DFT results

According to DFT-r2SCAN, Sr5Ga9 in R-3m has a density of states at the Fermi energy of 0.31 per eV per atom. At the DFT-r2SCAN level, monoclinic P2 Rh3 Sc1 in C2/m shows a density of states at the Fermi energy of 0.28 per eV per atom. At the DFT-r2SCAN level, orthorhombic Ge1 Ir1 Ti1 in Pnma shows a density of states at the Fermi energy of 0.77 per eV per atom. At the DFT-r2SCAN level, cubic Ag1 Ba2 Ni1 Zn6 in Fm$\bar{3}$m shows a density of states at the Fermi energy of 0.57 per eV per atom.